formula	symmetry	method	E_form [eV atom⁻¹]
Hf2 N1	P-3m1, No. 164	r2SCAN+rVV10	-1.42
F4 Mg1 Pb1	Cmc2_1, No. 36	r2SCAN+rVV10	-3.22